scalar-relativistic LDA predicts that an isolated system of one neutral gallium atom and one neutral selenium atom (lowest-lying state found, central collision (b = 0), energy in the centre-of-mass frame) (remark: not checked against measurements) has a distance of closest approach (at 1000 eV) of 0.587 Å and a distance of closest approach (at 3000 eV) of 0.4088 Å.
r2SCAN predicts that C on O's site next to Si on Al's site in α-Al2O3 (space group R-3c) (charge -1) (remark: such values missed their lab check, which had only other elements) has an initial-state Al 2p binding-energy shift from the perfect crystal (one atom 2.2 Å from the defect's centre) of -1.40 eV, an initial-state Al 2p binding-energy shift from the perfect crystal (one atom 2.4 Å from the defect's centre) of -1.51 eV, an initial-state Al 2p binding-energy shift from the perfect crystal (one atom 2.6 Å from the defect's centre) of -1.35 eV and an initial-state Al 2p binding-energy shift from the perfect crystal (one atom 3.2 Å from the defect's centre) of -0.39 eV.
r2SCAN+rVV10 gives the band of the Si-H stretch of SiH bonded to three Si (2 modes per cell) at the reacting site before the step H* + H* → H2(g) (at two bonded surface atoms (Si-H and Si-H)) on Si(110) with an adlayer of H (1.3 nm² surface cell) a mean length of the stretching bonds of 1.495 Å and a Cartesian force constant between the bond's two atoms (along the bond) of 15.8 eV/Å².
PBEsol gives an N vacancy in a stack of monoclinic HfO2(010) between TiN(001) electrodes with 3.7 more O per nm² (site in the electrode's interface layer (interface 1), CN(Ti) = 5, 9.4×10¹³ cm⁻²) (remark: one site in one model; not checked against measurements) a formation energy at the electrode's Fermi level (against N2 molecules) of 2.39 eV.
r2SCAN predicts that an O atom (bonded to 1 In and 3 Zn; 2.86 Å from the defect) at interstitial H (charge -1; as H on metal; nearest metals Zn at 1.7 Å, Zn at 1.8 Å, Zn at 2.2 Å, Zn at 2.7 Å and Zn at 2.9 Å) in amorphous multicomponent oxide with In, Ga and Zn cations in a mole ratio of 1:1:4 (remark: such values missed their lab check; a learned potential made the glass; usually not the lowest form at this charge) has a quadrupole coupling C_Q of ¹⁷O of -3.36 MHz and a field-gradient asymmetry η of 0.38.
harmonic transition-state theory on rev-vdW-DF2 predicts that the reaction MoBr2* → MoBr* + Br* on Si-terminated tetragonal MoSi2(112) (remark: this method missed its lab check on barriers) has a log10 of the forward rate constant in s⁻¹ (200 °C) of 7.0, a log10 of the forward rate constant in s⁻¹ (300 °C) of 8.0, a log10 of the forward rate constant in s⁻¹ (400 °C) of 8.7 and a log10 of the backward rate constant in s⁻¹ (300 °C, per site at unit coverages) of 7.4.
LAK on r2SCAN geometries predicts that an O atom (neighbours In at 2.05 Å (which has 5 O), In at 2.09 Å (6 O), In at 2.29 Å (4 O); 2.26 Å from the defect) at an O vacancy holding one H (charge -1; as H on metal; the missing O was bonded to 3 In and 1 Zn; nearest metals Ga at 1.6 Å, In at 1.7 Å, In at 2.4 Å, Zn at 3.0 Å and In at 3.6 Å) in amorphous multicomponent oxide with In, Ga and Zn cations in a mole ratio of 2:1:1 (remark: such values missed their lab check; a learned potential made the glass; metals trap two of the electrons, and in HSE06 such forms are almost never as stable as charge +1) has a quadrupole coupling C_Q of ¹⁷O of 5.12 MHz and a field-gradient asymmetry η of 0.62.
r2SCAN with semicore states gives an O atom (bonded to 3 In at 2.02 to 2.20 Å) in amorphous In2O3 (a-In2O3) (defect-free, melt-quenched sample 4) (remark: such values missed their lab check; a learned potential made the glass) a quadrupole coupling C_Q of ¹⁷O of 5.56 MHz.